ordered TiMo0.5W0.5Ag3Al3 (space group Fmmm), ε_[010] = -1.2%, uniaxial; DFT (PBEsol); cell volume per atom: 15.8 Å^3/atom
Zr2CoNi (space group Amm2), uniaxial strain ∥ [001]: -3%, transverse dimensions constant; vdW-DF3-opt1; DOS within ~0.2 eV of E_F: 0.822 states/eV per atom; average band velocity magnitude at E_F: 3.166 10⁵ m/s
AgNCO (space group P-1); SevenNet-l3i5 (machine-learned potential) (remark: doubtful: it includes the strain energy of another functional's geometry); total-energy difference E − E(ordered Cmcm): 1.250 meV per atom
TlGaSeTe (space group P-6m2); HSE06+D3(BJ); cell volume per atom: 28.5 Å^3/atom
BaLaTi2O6 (space group P4/mmm), at 15 gigapascals; DFT (PBEsol); cell volume per atom: 11.5 Å^3/atom
WRu5Al4 (space group P4/mmm); PET-OMat-S (machine-learned potential); bulk modulus: 207 GPa
Y2NiPdAs2 (space group Pmc21), -0.8% uniaxial strain along [010]; HSE06 hybrid DFT; DOS within ~0.4 eV of E_F: 0.251 states/eV per atom
ordered LiTaSe0.5Te1.5 (space group P3m1), at 1 gigapascals; SCAN; cell volume per atom: 20.8 Å^3/atom
C3H20Cl2N2O5Pt (space group P-1), at 0.5 gigapascals; rVV10; lowest zone-center optical phonon frequency (negative if imaginary): -143.2 cm⁻¹
MgC2 (space group C2/m); HSE06 hybrid DFT; theoretical minimum direct energy gap: 4.832 eV; direction-averaged hole mass m_h (harmonic mean): 1.391 m_e
CaMg2Ir (space group Cmcm), ε_biax = +0.5% in the (001) plane; PET-OMAD-S (machine-learned potential); cell volume per atom: 21.6 Å^3/atom
Ag2In2SnSb (space group R3m); MACE-MPA-0 (machine-learned potential); bulk modulus: 47 GPa
InAsO4 (space group C222_1); MS2 (remark: doubtful: it relaxed to a cell whose proportions differ from the given one's by over 8%); E_f: -1.44 eV/atom; vs experiment: InAsO4 (phase not stated): formation enthalpy = -233.8 kcal/mol (298 K)
W2CoAl3 (space group R-3m), ε_biax = +1.5% in the (0001) plane; LAK; DOS within ~0.2 eV of E_F: 0.279 states/eV per atom
Mn4Rh4Ir3PtSi4 (space group P-43m); r2SCAN meta-GGA; DOS within ~0.4 eV of E_F: 0.356 states/eV per atom; spin polarisation of the electronic states near the Fermi level: 23.45 %; largest local spin magnetic moment μ_spin: 3.871 Bohr magnetons
ordered TiS0.8Se1.2 (space group C2/m), using the Hf5S4Se6 cell parameters; HSE06+D3(BJ); theoretical electronic band gap: 0.84 eV
Zr6RuRh (space group I4/mmm), ε_biax = -1.2% in the (001) plane; HSE06 hybrid DFT; DOS within ~0.2 eV of E_F: 0.631 states/eV per atom; strain energy E_s: 3.898 meV per atom; mean in-plane normal stress in the tension-positive convention: -2.621 GPa
Mn6NiBi2 (space group P-62m), ε_biax = -3% in the (10-10) plane; optB88-vdW; DOS within ~0.2 eV of E_F: 0.527 states/eV per atom; largest local spin magnetic moment μ_spin: 3.845 Bohr magnetons
Sr2BiTaO6 (space group Fm-3m), using the Ba2BiTaO6 cell parameters; vdW-DF-cx; direction-averaged hole mass m_h (harmonic mean): 0.359 m_e
cubic perovskite BaTiO3; HSE06 hybrid DFT; theoretical electronic band gap: 3.26 eV; vs experiment: band gap = 3.41 eV (thermal gap from high-temperature equilibrium conductivity (above 600 C), conductivity minimum vs PO2)
ordered SnSe0.75Te0.25, sheet; HSE06 hybrid DFT (remark: doubtful); electron effective mass m*: 0.10 m_e
ZrTi7Au2Ag2 (space group I4mm), +1.5% biaxial strain in the (001) plane; DFT (PBEsol); DOS within ~0.4 eV of E_F: 0.745 states/eV per atom; strain energy E_s: 1.952 meV per atom; mean in-plane normal stress in the tension-positive convention: 1.336 GPa
CsVN2 (space group Fd-3m); SG4 (remark: doubtful); direction-averaged hole mass m_h (harmonic mean): 0.256 m_e
Y2NiZnO6 (space group R-3); HSE06 hybrid DFT; E_f: -2.38 eV/atom